Computed values

HfTi3Zn2 in P-3m1
functional: PBEsol
remark: without LO-TO splitting
top zone-centre optical mode: 252 1/cm

InKCs2Cl6 in R-3, no. 148
functional: r²SCAN
remark: without LO-TO splitting
top zone-centre optical mode: 287 1/cm